DFT results

| formula | space group | system | method | remark | result |
|---|---|---|---|---|---|
| Pb3Sn2Se4Te | Cm | neutral Pb vacancy defect (Vac_Pb) (site 3 of 3), 30-atom simulation cell, with respect to the elemental phases | LAK | doubtful: it includes the strain energy of another functional's geometry | formation energy 1.17 eV |
| Ti5Ga2N3 | R-3m | neutral Ti vacancy defect (Vac_Ti) (site 2 of 3), 40-atom simulation cell, with respect to the elemental phases | r²SCAN+SOC | doubtful: it includes the strain energy of another functional's geometry | formation energy 3.33 eV |
| V3Co7(100) | C2/m | d_slab = 18.6 Å | r²SCAN+rVV10 | doubtful: the cells may be in different spin or electronic states, so their differences needn't come from the stated change | work function 4.09 eV |
| YAg5 | F-43m | Pt dopant on an Ag site (Pt_Ag) (6-fold site), 1 in every 20 substituted | PBEsol | - | density of states within about 0.4 eV of the Fermi level 0.467 states/eV per atom |
| Ti2MnFe | Fm-3m | neutral Fe-on-Mn antisite, 32-atom cell, from the pure elements | r²SCAN+rVV10 | - | formation energy -0.23 eV |
| Sn3Ge2S5Se5 | Cm | 2D sheet, 2-layer-thick film | SevenNet-l3i5+D3(BJ) (machine-learned potential) | - | cleavage energy 0.33 J/m² |
| WMoS2Te2 | - | 2D sheet | MS-B86bl | doubtful | electron affinity 3.22 eV |
| W2V2S5Se3 | P3m1 | Al dopant on a W site (Al_W) (site 2 of 2), 1 in every 6 substituted | rVV10 | - | lattice constant a 3.289 Å; lattice constant c 24.96 Å; mean distance from the doped site to its 6 nearest neighbours 2.539 Å; change in volume per atom 0.797 % |